cinnabar-type HgTe, mercury-site silver (Ag_Hg), at the chemical potential limit most favorable to the defect by r2SCAN+rVV10 with HSE06 band edges -> formation energy with Fermi level in mid gap 0.04 eV
GeV4Se8 (space group I-4m2), (110) surface, ending in 2 Se over 2 Se and 2 V by r2SCAN -> surface energy 0.24 J/m2
Cl3NbSe (space group P2/c), chlorine-site oxygen (O_Cl), 4g (0.25, 0.05, 0.8) by HSE06 -> transition level above valence band (+1/0) 0.13 eV, transition level below conduction band (+1/0) 1.68 eV, transition level above valence band (0/-1) 1.12 eV, transition level below conduction band (0/-1) 0.69 eV
AgGaTeS (space group I-42d), random alloy by r2SCAN+rVV10 -> mean nearest neighbour distances (Ag–Te) 2.78 Å, mean nearest neighbour distances (Ag–S) 2.56 Å, mean nearest neighbour distances (Ga–Te) 2.60 Å, mean nearest neighbour distances (Ga–S) 2.32 Å